| formula | symmetry | system | method | remark | result |
|---|---|---|---|---|---|
| Mg4LaIr2 | P42/mnm | (100) surface, 12.6 Å film | vdW-DF-C09 | - | density of states within about 0.2 eV of the Fermi level 0.473 states/eV per atom |
| monoclinic Y₆SbP₂S₃ | C2/m, #12 | Te(P) center, 12.5% Te | DFT-HSE06 | - | density of states within about 0.4 eV of the Fermi level 0.285 states/eV per atom |
| CoAuAgSn2 | P3m1 | - | DFT-r2SCAN | - | volume 19.0 Å³/atom |
| rhombohedral YAgSSe | R3̄m, #166 | - | DFT-PBEsol | - | hole mass (harmonic mean over directions) 0.908 m_e; shear modulus (Hill average) 19.19 GPa; Young's modulus (Hill average) 52.80 GPa; elastic constant C11 93.69 GPa; elastic constant C12 66.81 GPa |
| hexagonal WRh₃ intermetallic | P6₃/mmc, #194 | Pd(W) center, 1 in 6 | DFT-r2SCAN | - | density of states within about 0.4 eV of the Fermi level 0.875 states/eV per atom |
| tetragonal LiAg₂SbS₄ | I4̄, #82 | Va(S)× center, 32-atom cell | DFT-r2SCAN | - | mean outward shift of the defect site's first shell of neighbours 0.321 Å; largest shift of a host atom 0.776 Å |
| triclinic zirconium zinc cadmium oxide (Zr₄ZnCdO) | P1̄, #2 | - | LDA (VWN) | doubtful: it includes the strain energy of another functional's geometry | energy of mixing from Zr4Zn2O and Zr4Cd2O in the C2/m structure 17.18 meV/atom |
| monoclinic SnGeAs₄Te₈ | C2/m, #12 | - | rev-vdW-DF2 | - | volume 28.5 Å³/atom |
| triclinic In₄AlP₂As₃ | P1, #1 | Hg(In) center (site 2 of 4), 1 in 12 | AM05 | - | computed widest gap near the Fermi level 0.318 eV; computed gap between filled and empty levels 0.000 eV |
| MgYAu2Zn2 | P-3m1 | - | HSEsol | - | density of states within about 0.2 eV of the Fermi level 0.381 states/eV per atom |
| (100) tetragonal AgIn₂AsSe₂ surface | I4̄m2, #119 | 4.3 Å film | HISS+SOC | - | ionization energy 5.38 eV |
| orthorhombic Mn₂Al₅Ga intermetallic | Cmmm, #65 | - | DFT-PBEsol | - | net magnetic moment 0.44 μB/atom |
| tetragonal calcium palladium manganese germanide (CaPdMnGe₂) | I4̄m2, #119 | (100) slab, 4.1 Å film | DFT-HSE06 | doubtful | spin polarisation near the Fermi level -5.49 % |
| (110) tetragonal silver metaborate surface | I4̄2d, #122 | 4.9 Å film | DFT-r2SCAN | - | computed band gap 1.92 eV |
| antiferrodistortive strontium titanium oxide | - | Se(Ti) center, 1 in 8 | AM05 | doubtful: it includes the strain energy of another functional's geometry | substitution energy 9.04 eV |
| (110) tetragonal PdAsO₄ surface | I4₁md, #109 | 6.9 Å film | DFT-r2SCAN | - | surface energy 0.41 J/m2 |
| trigonal LuPdSn intermetallic | P31m, #157 | Sc(Lu) center, 1 in 9 | DFT-PBEsol | - | density of states within about 0.4 eV of the Fermi level 0.358 states/eV per atom |
| monoclinic RuCo₅Al₆ intermetallic | C2/m, #12 | Ir(Co) center (site 1 of 3), 1 in 15 | DFT-r2SCAN | - | density of states within about 0.4 eV of the Fermi level 0.261 states/eV per atom |
| orthorhombic gallium aluminum phosphide (Ga₃Al₂P₅) | Imm2, #44 | - | MACE-MPA-0 (machine-learned potential) | - | volume 20.8 Å³/atom |
| rhombohedral SnSb₂Te₄ | R3̄m, #166 | Hf(Sb) center, 1 in 8 | r²SCAN+rVV10 | - | substitution energy -1.48 eV |
| orthorhombic HfTa₅Mn₆ intermetallic | Cmmm, #65 | (010) slab, 19.4 Å film | DFT-PBEsol | - | net magnetic moment 0.15 μB/atom |
| monoclinic Sc₈Se₃S₄ | C2/m, #12 | P(S) center (site 3 of 3), 1 in 8 | DFT-r2SCAN | - | substitution energy 0.55 eV |
| monoclinic strontium calcium oxide (Sr₅CaO₆) | C2/m, #12 | - | vdW-DF3-opt2 | - | computed smallest direct gap 3.374 eV |
| hexagonal hafnium nitride (Hf₃N) | P6₃22, #182 | - | SCAN | - | volume 16.9 Å³/atom |
| orthorhombic strontium beryllium phosphide (Sr₂BeP₂) | Cmc2₁, #36 | Beᵢ× center, 30-atom cell | r²SCAN+D4+SOC | - | computed widest gap near the Fermi level 0.267 eV; computed gap between filled and empty levels 0.000 eV |
| trigonal V₂Ru intermetallic | P3̄m1, #164 | - | DFT-PBEsol | - | bulk modulus 254 GPa |
| orthorhombic BaAg₅Zn₂ intermetallic | Immm, #71 | (100) slab, 10.4 Å film | DFT-r2SCAN | - | surface energy 0.66 J/m2 |
| α-CsReO4 | I41/amd | (001) surface, 11.0 Å film | HSE06@PBE | - | computed smallest direct gap 5.911 eV |
| trigonal magnesium lanthanum iridium germanide (MgLaIr₂Ge₂) | P3̄m1, #164 | (101̄0) slab, 11.2 Å film | DFT-HSE06 | doubtful | density of states within about 0.2 eV of the Fermi level 0.462 states/eV per atom |
| orthorhombic tungsten boride (W₃B) | Cmcm, #63 | - | BEEF-vdW | - | density of states within about 0.4 eV of the Fermi level 0.531 states/eV per atom |
| brownmillerite-type C2A | - | Zn(Ca) center, 1 in 8 | DFT-r2SCAN | - | computed widest gap near the Fermi level 3.964 eV; computed gap between filled and empty levels 3.964 eV |
| NbMo3S4Se4 | Pmm2 | - | HSE06+D3(BJ) | - | density of states within about 0.4 eV of the Fermi level 0.256 states/eV per atom |